First-principles data

With r²SCAN, we obtain for La impurity in cubic AlRh (Pm-3m, No. 221) (Δμi ≤ 0 and vacancy E_f ≥ 0 as the only bounds on the rich limits, no limits from other compounds) (remark: this method missed its lab check; this route is in doubt) a Rh-rich equilibrium activation enthalpy of diffusion via V_Al, with its most stable site as the zero of energy of 1.66 eV and a Q (V_Al mechanism, equilibrium, Al-rich, from the most stable site) of 3.45 eV.

With r²SCAN, we obtain for Zn impurity in cubic Al2Pt (Fm-3m, No. 225) (Δμi ≤ 0 and vacancy E_f ≥ 0 as the only bounds on the rich limits, no limits from other compounds) (remark: this method missed its lab check) a Pt-rich equilibrium activation enthalpy of diffusion via V_Al, with its most stable site as the zero of energy of 2.01 eV and a Q (V_Al mechanism, equilibrium, Al-rich, from the most stable site) of 4.61 eV.